Computed values

We ran LAK on r2SCAN geometries on a Ga atom (bonded to 5 O; 3.69 Å from the defect) at interstitial H (charge -1; as H on metal; nearest metals Zn at 1.7 Å, Zn at 1.7 Å, Ga at 3.1 Å, Ga at 3.2 Å and Ga at 3.4 Å) in amorphous Ga-Zn-O with Ga:Zn = 1:1 (remark: such values missed their lab check; a learned potential made the glass; usually not the lowest form at this charge) and found that its quadrupole coupling C_Q of ⁷¹Ga is -19.4 MHz. We ran DFT-r2SCAN on a Ga atom (bonded to 5 O; 3.38 Å from the defect) at an O vacancy holding one H (charge -1; as H on metal; the missing O was bonded to 3 Ga; nearest metals Ga at 1.4 Å, Ga at 1.5 Å, Ga at 2.6 Å, Ga at 2.8 Å and Ga at 3.4 Å) in amorphous-phase Ga2O3 (remark: such values missed their lab check; a learned potential made the glass; the structure isn't a minimum in HSE06; metals trap two of the electrons) and found that its quadrupole coupling C_Q of ⁷¹Ga is -11.0 MHz and its field-gradient asymmetry η is 0.84. We ran HSE06 on r2SCAN geometries on a Ga atom (bonded to 5 O; 3.71 Å from the defect) at interstitial H (charge +1; as a hydroxyl; nearest metals Ga at 2.4 Å, Ga at 2.5 Å, Ga at 2.7 Å, Ga at 2.7 Å and In at 3.5 Å) in amorphous In-Ga oxide (In:Ga = 1:5) (remark: such values missed their lab check; a learned potential made the glass; includes a lasting rearrangement of the glass) and found that its quadrupole coupling C_Q of ⁷¹Ga is -21.8 MHz. We ran HSE06 on r2SCAN geometries on a Ga atom (neighbours O at 1.81, 1.85 and 1.87 Å; H at 1.59 Å; nearest metal In at 3.35 Å; 1.59 Å from the defect) at an O vacancy holding one H (charge -1; as H on metal; the missing O was bonded to 3 Ga; nearest metals Ga at 1.6 Å, Ga at 2.1 Å, Ga at 2.9 Å, In at 3.1 Å and In at 3.4 Å) in amorphous In-Ga oxide (In:Ga = 1:2) (remark: such values missed their lab check; a learned potential made the glass; metals trap two of the electrons, and in HSE06 such forms are almost never as stable as charge +1; includes a lasting rearrangement of the glass) and found that its quadrupole coupling C_Q of ⁷¹Ga is 19.0 MHz and its field-gradient asymmetry η is 0.53.